HSE06 predicts that Cd3MgSeTe3 [Amm2] has a calculated density of 5.133 g/cm³, an average nearest-neighbor distance of 2.732 Å, a unit-cell parameter a of 4.555 Å, a cell parameter along the b axis of 9.099 Å, a lattice constant c of 12.85 Å and a mean Cd-site bond distance (CN = 4) of 2.794 Å.
PBEsol predicts that μ-Nb7Ni6 (under uniaxial strain of +2% in the [1-100] direction) has an electronic DOS in a window of about ±0.4 eV centered on the Fermi energy of 1.039 states/eV per atom, a strain energy Es of 4.268 meV atom⁻¹ and a uniaxial tensile stress (negative in compression) of 5.145 GPa.
AM05 predicts that AlB5N4P2 [R3] ((0001) biaxial strain, ε∥ = +1%, ε⊥ = 0) has a calculated smallest direct gap of 2.460 eV.
rVV10 predicts that C4H6Cl10Ge4 [P-1] (remark: without LO-TO splitting) has an ω_max(Γ) of 3017 cm⁻¹.
PET-OMAD-S+D3(BJ) (machine-learned potential) gives SiBiSe3 [R-3] a volume of 24.8 A^3/atom.
mBEEF gives Al2IrMg4Pt [P-6m2] (pressure: 2 GPa) a calculated energy band gap of 0.00 eV.
HSE06 gives PPtRu [F-43m] an electronic DOS in a window of about ±0.2 eV centered on the Fermi energy of 0.257 states/eV per atom and an average electron speed at the Fermi level of 11.11 10⁵ m/s.
As measured, unstrained Co2Y (amorphous) has a saturation moment per atom of 1.07 μB (approximate, moment per Co atom). r2SCAN gives cubic Laves phase Co2Y [Fd-3m] (+1.6% (111) biaxial strain) a magnetic moment per atom of 0.67 μB/atom.
SCAN+rVV10 gives HfS6VZr [R3] a magnetic moment per atom of 0.11 μB/atom.
LDA predicts that Cs2F6KRh [Fm-3m] has a volume of 17.1 A^3/atom.
PET-OMat-S (machine-learned potential) predicts that AsCu3S3Se [Aem2] has a volume of 19.4 A^3/atom.
rVV10 gives C4H4O2 [P-1] (remark: doubtful) a directionally averaged hole effective mass (harmonic mean) of 2.713 mₑ.
PBEsol predicts that Ag7Pb [Fm-3m] has a volume of 17.9 A^3/atom.
PBEsol+SOC gives H6Na3Re [Fm-3m] an electronic DOS in a window of about ±0.2 eV centered on the Fermi energy of 0.354 states/eV per atom, a maximum local spin moment of 1.695 μ_B and a maximum absolute site-resolved orbital moment m_orb of 0.382 μ_B.
PBEsol predicts that Cd4HgS4Te [Imm2] (remark: doubtful: the gap is so narrow that the bands may be inverted) has a directionally averaged hole effective mass (harmonic mean) of 0.121 mₑ.
r2SCAN predicts that Ag3InSb2 [Cmcm] has a ΔEf of 0.06 eV per atom.